Computed values

Within r2SCAN, interstitial F at the coincidence interface of C54 TiSi2(001) with N-terminated wurtzite AlN(000-1) (most stable site, one solute atom per 0.79 nm², matched at 4:9 surface cells, rotated by 0.1°, AlN strained by 2.5% and 1.9%, with a the shortest axis and c the longest) (remark: an idealized interface, with no sites tried inside the AlN) is found to have a closest F-Ti separation at the solute atom of 2.04 Å, a closest F-N separation at the solute atom of 2.72 Å, a q_Bader of the F solute of -0.81 e, an on-site moment of the F solute by Hirshfeld population analysis of 0.00 Bohr magnetons and an atomic volume of the F solute (Voronoi) of 13.5 Å³.